Calculations on a Ga atom (bonded to 4 O at 1.83 to 1.91 Å) (the higher in coupling of 2 such) in amorphous 1:1:2 indium-gallium-zinc oxide (defect-free, melt-quenched sample 8) with LAK on r²SCAN geometries (remark: such values missed their lab check; a learned potential made the glass) yield a ⁷¹Ga quadrupole coupling constant (C_Q) of -7.7 MHz. Calculations on an H atom (neighbours Ga at 1.54 Å (which has 3 O); nearest O at 2.24 and 2.56 Å) at interstitial H (charge -1; as H on metal; nearest metals Ga at 1.5 Å, Zn at 2.8 Å, Zn at 2.9 Å, Ga at 3.1 Å and Ga at 3.2 Å) in amorphous Ga-Zn oxide (Ga:Zn = 1:1) with DFT-r2SCAN (remark: such values missed their lab check, which had only other elements; a learned potential made the glass; usually not the lowest form at this charge) yield a C_Q (e²qQ/h) of ²H of 0.073 MHz and an asymmetry η_Q of the quadrupole coupling tensor of 0.05. With rev-vdW-DF2, we obtain for Si2Cl6* dissociation to 2 SiCl3* on NiSi(111) (mixed Ni/Si termination) with a CO coverage of 6.9 nm⁻² (supercell area of 1.16 nm²) (remark: this method missed its lab check on clean surfaces' barriers; the surface itself rearranges; only an estimate, as no saddle converged) an activation energy from the adsorbed reactant of 2.55 eV and an apparent activation barrier, referenced to the gas-phase reactant of 1.98 eV. With r²SCAN+rVV10//rev-vdW-DF2, we obtain for the surface step Al(CH3)2* → Al(CH3)* + CH3* on aluminum/copper-terminated η2-CuAl(001), cell axes b < c < a (remark: this method puts whole depositions too far uphill) a surface reaction energy ΔE, each adsorbate in its own cell of 0.06 eV. With r²SCAN+rVV10, we obtain for the reaction Si-C + HBr → Si-Br + H-C of one molecule with one Si-C bond in organosilicate glass (SiCOH) with 25% of the bridging O atoms replaced by CH2 (Si32C16O48H32 supercell) (scission of one 1.87 Å bond chosen for its low-lying transition state, with 2 O and 2 C around the attacked silicon and 2 H and 2 Si around the leaving carbon, whose other bonds lie 108°, 108° and 120° from it) (remark: the glass is a bond-switching model) a zero-point correction ΔE_ZPE for the intact molecule adjacent to the bond before reaction (vs. isolated molecule and pristine glass) of 0.04 eV and a ZPE correction to ΔE_rxn (relative to the separated gas molecule and glass) of 0.18 eV. Calculations on N at the Σ11 (113)[1-10] symmetric tilt grain boundary of fcc Ag (area per solute atom of 0.70 nm²) with DFT-PBEsol (remark: only its sign in r2SCAN was checked against measurements) yield a Rice-Wang embrittlement energy per solute atom, signed negative for embrittlers and positive for cohesion enhancers, solute at its lowest-energy site on either fracture surface of -0.23 eV. Calculations on cubic Laves phase Al2La [Fd-3m] with PBEsol + Boltzmann transport (remark: the same calculation in r2SCAN missed its lab check) yield a resistivity due to electron-phonon scattering at 295 K of 49.9 μΩ-cm and a resistivity due to electron-phonon scattering at 373 K of 63.5 μΩ-cm. Calculations on near-surface outward diffusion of atomic N in the Sc-terminated ScSi(010) slab (lattice axes ordered c < a < b, 1.7 N/nm², outward from the preferred site in the top 2.15 Å to the preferred surface site) with rev-vdW-DF2 (remark: not checked against measurements) yield an overall barrier height excluding zero-point energy of 1.22 eV, a ZPE(TS) − ZPE(IS) of -0.02 eV and an attempt frequency at 300 °C of 6.9e+12 s⁻¹. Calculations on gaseous SiMe2Br (name: bromodimethylsilicon) with binary-encounter-Bethe (BEB) theory on G0W0 levels//ωB97X-D3(BJ) (remark: not checked against measurements) yield an electron energy at the ionization cross section maximum of 64 eV. With HSE06 on r²SCAN geometries, we obtain for an O atom (bonded to 2 Ga and 1 Zn; 3.11 Å from the defect) at interstitial H (charge -1; as H on metal; nearest metals Zn at 1.6 Å, Zn at 1.7 Å, Zn at 2.5 Å, Zn at 3.0 Å and Ga at 3.0 Å) in amorphous Ga-Zn oxide (Ga:Zn = 1:5) (remark: such values missed their lab check; a learned potential made the glass; usually not the lowest form at this charge; includes a lasting rearrangement of the glass) a ¹⁷O NMR quadrupolar coupling parameter C_Q of 5.19 MHz. With r²SCAN on HSE06 geometries, we obtain for Al on Ga's site next to Mg on Ga's site in β-Ga2O3 [C2/m] (charge 0, spin 1/2, on the Ga site with 6 O at a mean 2.00 Å and the Ga site with 6 O at a mean 2.00 Å, about C1 symmetry) a total spin-up minus spin-down population of the Al atoms of -0.01 electrons, a total spin-up minus spin-down population of the Ga atoms of -0.01 electrons, a total spin-up minus spin-down population of the Mg atoms of 0.00 electrons and a total spin-up minus spin-down population of the O atoms of 1.03 electrons. With r²SCAN on r²SCAN+rVV10 geometries, we obtain for an In atom (in C2H6In; bonded to 2 C, and to 2 S of the surface) of the adsorbed product of the step S-H* + InMe3 → S-InMe2* + CH4 on Ge(100)(2×1) with 0.5 ML SH and 0.5 ML H paired on each dimer, with SH confined to one side of the row (coverage = 0.78/nm2) (remark: the product may have lower forms) a ground-state Bader charge of In of 1.22 e, an atoms-in-molecules (AIM) charge on In with the core vacancy present and its charge counted of 1.53 e and a screening electrons gained by the adsorbate with the core hole (Bader count, which overstates charge transfer) of 0.37. With DFT-HSE06, we obtain for a complex of a substitutional La impurity at the Zr site and a substitutional La impurity at the Zr site in zircon (ZrSiO4) (charge +2, spin 2, about C2 symmetry, nucleus: La with 8 O at 2.30 to 2.73 Å, part of the defect, 4.85 Å from the atom with the most spin, mean of 2 alike) (remark: the defect's images may have set the spin's place) a net unpaired spin inside the atomic Voronoi polyhedron of 0.009 electrons, a N_s↑ − N_s↓ in the atom's PAW sphere of 0.001 electrons, a site-projected net spin of p character (PAW sphere) of 0.008 electrons, a d-projected spin magnetization within the atom's PAW sphere of -0.001 electrons and a f-projected spin magnetization within the atom's PAW sphere of 0.001 electrons. With rev-vdW-DF2, we obtain for an ordered monolayer of the amine C10H6F17N (R-NH2 → RNH2*, R = 1H,1H,2H,2H-perfluorodecyl) on bare Re(0001) (2.54 molecules per nm², 1 per cell) a tail gauche bond count of 0 per cell, an avg. no. of bonds to substrate of 1 per molecule and a N(molecule)–Re(surface) bond length of 2.30 Å. Calculations on the gas-phase ion-pair formation e⁻ + Ta(NtBu)(NMe2)3 → Ta(NtBu)(NMe2)2⁻ + NMe2⁺ (rearranged) + e⁻ with ωB97M-V//ωB97X-D3(BJ) (remark: not checked against measurements) yield a 0 K thermochemical limit for the reaction of 9.23 eV. Calculations on a substitutional Ge impurity at the Al site in Ru2Al3 [I4/mmm] (lowest of the nonequivalent sites, elemental-reference or zero-vacancy-energy bounds for the rich limits, equilibrium with other compounds disregarded) with PBEsol on r²SCAN geometries (remark: not checked against measurements) yield a solution energy of Ge under Ru-rich conditions, relative to bulk Ge of -0.79 eV and a solution energy of Ge under Al-rich conditions, relative to bulk Ge of 0.33 eV. With r²SCAN-D4/SMD//B3LYP-D4, we obtain for H3PO4-assisted hydrolysis of the Si–O bond in the SiO2 cluster model Si(OSiH3)2(OH)-OH in aqueous solution (with 3 extra explicit water molecules and 1 M etchant, via an associative route) (remark: this method missed its lab check) a ΔG_RC relative to isolated reactants (T = 25 °C) of 3.2 kJ/mol, a Gibbs free energy of the first transition state (Si-O bond formation) relative to the separated reactants at 25 °C of 66.2 kJ/mol, a ΔG(INT) vs. separated reactants (adduct, 25 °C) of 64.1 kJ/mol, a ΔG_TS2 (Si-O breaking + 2 H transfers, T = 25 °C, relative to the free reactants) of 71.2 kJ/mol and a free energy of the product complex with respect to the isolated reactants at 25 °C of 21.4 kJ/mol. With LAK with a full core hole on r²SCAN geometries, we obtain for an O atom (of a hydroxyl; neighbours Zn at 2.14 Å (which has 5 O), In at 2.18 Å (5 O), In at 2.36 Å (6 O), In at 2.50 Å (6 O); H at 0.978 Å; 0.98 Å from the defect) at interstitial H (charge +1; as a hydroxyl; nearest metals In at 2.3 Å, In at 2.5 Å, In at 2.6 Å, Zn at 2.7 Å and In at 2.8 Å) in amorphous In-Ga-Zn oxide (In:Ga:Zn = 3:2:1) (remark: such values missed their lab check; a learned potential made the glass) a chemical shift of the O K absorption edge onset vs. the same atom with the defect absent of 2.10 eV and a centre-of-gravity shift of the O K-edge absorption spectrum with respect to the same atom in the defect-free cell of 0.95 eV. With r²SCAN + T-matrix and Boltzmann transport, we obtain for a substitutional N impurity at the Te site in ZnTe [F-43m] (q = -1, without phonon-carrier scattering) (remark: this method missed its lab check on dopants that give free carriers; the defect's scattering is probably a little low) a lattice thermal conductivity at 300 K for a defect concentration of 1 × 10¹⁷ cm⁻³ of 18.1 W/m·K, a k_L (300 K, defect conc. 1e18 cm⁻³) of 18.0 W/m·K, a κ_L at 300 K with 1 × 10¹⁹ defects/cm³ of 17.0 W/m·K, a κ_ph (T = 300 K, N_def = 1 × 10²⁰ cm⁻³) of 12.4 W/m·K and a k_L (300 K, defect conc. 1e21 cm⁻³) of 5.14 W/m·K. With harmonic transition-state theory on r²SCAN+rVV10//rev-vdW-DF2, we obtain for cleavage of SiHCl3* into SiCl3* + H* on a TaSi2(10-12) slab terminated by Si and pre-covered by 7.9 CH3 per nm² (supercell area of 1.53 nm²) (remark: the same calculation in rev-vdW-DF2 missed its lab check on clean surfaces' barriers; the layer has a lower arrangement that the search missed; the surface itself rearranges; the barrier may be too low, as DFT didn't follow the whole path; may be too fast, as any rise to the separated fragments isn't counted) a log10 of the reactive sticking probability at 300 °C, assuming no blocking by the layer of -9.5. Calculations on a C vacancy near the interface of SiO2 on the (1-100) face of 4H-SiC (4H-SiC side of interface 2, depth 2.1 Å, site with 4 Si neighbors) with DFT-HSE06 (remark: one site in one model; the defect moves or rebonds away from this site) yield a total spin magnetisation in charge state +1 of 1 μ_B, a minimum Si–Si distance across the vacancy (q = +1) of 3.09 Å and a largest atomic Hirshfeld spin population, on Si, charge state +1 of 0.45 μ_B. With r²SCAN+rVV10, we obtain for the reaction Sc* + 3 F* + iPrOH(g) → Sc vacancy + ScF2(OiPr)(g) + HF(g) at a top Sc atom (originally bonded to 5 F) on ScF3(100) slab at its fivefold-coordinated site (1.62 nm² supercell) (remark: this method missed its lab check on which materials etch; includes a rearrangement of the surface; the vacancy's form may be peculiar to r2SCAN+rVV10) an overall reaction energy, normalized per atom removed of 5.91 eV. With DFT-r2SCAN, we obtain for an O atom (bonded to 2 Ga and 2 Zn; 2.23 Å from the defect) at an O vacancy with one H 3.9 Å away (charge -1; as H on metal; the missing O was bonded to 1 Ga and 3 Zn; the metals nearest to the vacant site are Ga at 1.6 Å, Zn at 1.6 Å, Ga at 2.0 Å, Ga at 3.2 Å and Ga at 3.3 Å) in amorphous 1:3:2 indium-gallium-zinc oxide (remark: such values missed their lab check; a learned potential made the glass; it may ionize in a larger cell; metals trap two of the electrons, and in HSE06 such forms are almost never as stable as charge +1) a ¹⁷O NMR quadrupolar coupling parameter C_Q of 3.55 MHz and an asymmetry η_Q of the quadrupole coupling tensor of 0.83. Calculations on a Ga atom (bonded to 4 O; to 5 O without the defect; 2.56 Å from the defect) at an O vacancy (charge +2; the missing O was bonded to 3 In and 1 Ga; nearest metals In at 2.4 Å, In at 2.4 Å, In at 2.5 Å, Ga at 2.6 Å and Ga at 2.6 Å) in amorphous 2:3:1 indium-gallium-zinc oxide with DFT-r2SCAN (remark: such values missed their lab check; a learned potential made the glass; includes a lasting rearrangement of the glass) yield a ⁷¹Ga quadrupole coupling constant (C_Q) of 10.4 MHz and an asymmetry η_Q of the quadrupole coupling tensor of 0.88.